Mg5 Y2 in Ibam was studied in DFT (r2SCAN), where its formation enthalpy equals -0.02 eV per atom. Within r2SCAN+rVV10 shifted to the HSE06 gap, Gd2CBr2 in P-3m1 is found to have a n(0) of 2.80, an electronic part of the relative permittivity (ε_el) of 7.84, a n(589 nm) of 2.56, a long-wavelength refractive-index anisotropy of 0.475, a Δn at 589 nm of 0.219 and an energy at which direct absorption first reaches 1 per micrometre of 1.05 eV.